GGA-PBE predicts that Na2SiB3 (No. 166) has a volume per atom of 14.9 Å^3/atom. HSEsol predicts that chalcopyrite CdSiAs2 (No. 122) has a calculated Eg (direct) of 1.54 eV and a crystallographic density Dx of 5.17 g/cm³. In the lab, it shows a band gap of 1.55 eV (chalcopyrite, at Γ) and a density of 5.12 g/cm³ (chalcopyrite, 298 K, X-ray). r2SCAN+rVV10 predicts that RbSrAs (No. 62) has a bulk modulus B of 26 GPa. GGA-PBE predicts that NaBe4P3 (R-3m) has a crystallographic density Dx of 2.18 g/cm³, an energy relative to the most stable decomposition products of 2 meV per atom and a cohesive energy of 3.66 eV atom⁻¹.